| compound | case | method | remark | result |
|---|---|---|---|---|
| adsorbate-free Pd (111) facet | Si atom (bonded to N and 3 C) of intact adsorbed SiMe3(NMe2), coverage 0.95 per nm² | PBEsol ΔSCF on r2SCAN+rVV10 geometries | not checked against measurements | core-level Si 2p3/2 binding-energy shift (relative to Si bonded to N and 3 C in gaseous SiMe3(NMe2), after adding the adsorbate-free surface's work function) 0.08 eV |
| AlN(10-10) with one OH on each surface Al atom and one H on each surface N atom | Si atom (in SiH3; bonded to 3 H, and to O of the surface) of the adsorbed product of the step O-H* + SiH3(NiPr2) → O-SiH3* + HNiPr2, coverage 1.08 per nm² | HSE06 ΔSCF on r2SCAN+rVV10 geometries | not checked against measurements; the surface is metastable, as it has a lower form; the product may have lower forms | Si 2p3/2 BE shift from the gas-phase SiH3(NiPr2) value for Si with bonds to 3 H and N -0.28 eV |
| pristine (001) facet of m-HfO2 | Si atom (in Cl4Si2; bonded to 2 Cl and Si, and to O of the surface; one of 2 alike) of reacted Si2Cl6 (split into Cl4Si2 (on O) and 2 × Cl (on Hf)), coverage 0.95 per nm² | HSE06 ΔSCF on r2SCAN+rVV10 geometries | not checked against measurements; the surface is metastable, as it has a lower form; other products may be lower | Si 2p3/2 binding energy minus that of Si bonded to 3 Cl and Si in gaseous Si2Cl6 -2.09 eV |
| structurally distorted (100)-oriented cubic TaN with a bare surface | Si atom (in SiH2; bonded to 2 H, and to N of the surface) of reacted SiH3Cl (split into SiH2 (on N and Ta), H (on Ta) and Cl (on Ta)), coverage 0.65 per nm² | PBEsol ΔSCF on r2SCAN+rVV10 geometries | not checked against measurements; the thin slab distorts; the surface is metastable, as it has a lower form; the slab is probably too thin, so it may be 0.4 eV off; other products may be lower | ΔBE(Si 2p3/2) vs. Si bonded to 3 H and Cl in SiH3Cl(g) (adsorbate-free surface work function added) -3.93 eV |
| Ge(100)-(2×1) slab with one OH at the same end of every dimer in a row and one H at the opposite end | Si atom (in Cl5Si2; bonded to 3 Cl and Si) of the adsorbed product of the step O-H* + Si2Cl6 → O-Si(SiCl3)Cl2* + HCl (SiCl3 = trichlorosilyl), coverage 0.78 per nm² | HSE06 ΔSCF on r2SCAN+rVV10 geometries | not checked against measurements; the product may have lower forms | Si 2p3/2 binding energy minus that of Si bonded to 3 Cl and Si in gaseous Si2Cl6 -1.29 eV |
| clean Cu2O(111) | Si atom (in Cl3Si; bonded to 3 Cl, and to O of the surface) of reacted SiCl4 (split into Cl3Si (on Cu and O) and Cl (on Cu)), coverage 0.81 per nm² | PBEsol ΔSCF on r2SCAN+rVV10 geometries | not checked against measurements; another termination may be more stable; the surface is metastable, as it has a lower form; includes a rearrangement of the slab; other products may be lower; less sure, as electrons probably drifted into a level that the hole pulls down | Si 2p3/2 core-level shift with respect to Si bound to 4 Cl atoms in gaseous SiCl4 -1.58 eV |
| clean TiN(100) | Si atom (in H2ISi; bonded to 2 H and I, and to Ti of the surface) of the adsorbed product of the step SiH2I2 → SiH2I* + I*, coverage 0.86 per nm² | r2SCAN ΔSCF on r2SCAN+rVV10 geometries | not checked against measurements; the program warned about the relaxation's electronic state; the product may have lower forms | Si 2p3/2 CLS (reference: Si bonded to 2 H and 2 I in SiH2I2 gas, adsorbate-free surface WF added) -5.15 eV; ΔE_B(Si 2p3/2), initial-state part (vs. Si bound to 2 H and 2 I in gas-phase SiH2I2, adsorbate-free surface WF added) -2.76 eV; final-state (screening) part of the Si 2p3/2 shift (relative to Si bonded to 2 H and 2 I in gaseous SiH2I2, after adding the adsorbate-free surface's work function) -2.39 eV |
| surface-hydroxylated m-ZrO2(-111) (4.5 OH_br/nm²) | Si atom (bonded to 3 H and N, and to 2 O of the surface) of intact adsorbed trisilylamine, coverage 0.75 per nm² | PBEsol ΔSCF on r2SCAN+rVV10 geometries | not checked against measurements | Si 2p3/2 BE shift from the gas-phase SiH3(NSi2H6) value for Si with bonds to 3 H and N -1.66 eV |